Calculated properties

compound & space group & method & ΔH$_{f}$ [eV atom⁻¹] \\
\hline
TbNiAl & P$\bar{6}$2m & DFT-r2SCAN & -0.61 \\